Calculated properties

DFT-HSE06 run on cubic Y2O3, N atom occupying an O lattice site adjacent to an Y vacancy, q = +1, S = 1/2, 6-fold coordinated Y site with a mean O–Y distance of 2.28 Å, approximate C1 symmetry finished: total spin population on the N atoms = 0.65 electrons, total spin population on the O atoms = 0.33 electrons, total spin population on the Y atoms = 0.02 electrons
DD-PBE0 on HSE06 geometries run on beta-Si3N4 [#176], Tc atom occupying a Si lattice site, charge q = +1, electron spin 1, symmetry ≈ Cs finished: total spin population on the N atoms = 0.52 electrons, total spin population on the Si atoms = 0.09 electrons, total spin population on the Tc atoms = 1.39 electrons